Calculated properties

PtMoSe4 in P3m1, #156; rev-vdW-DF2; formation energy per atom: -0.34 eV/atom
NbMo in P2/m, #10; GGA-PBE; formation energy per atom: -0.07 eV/atom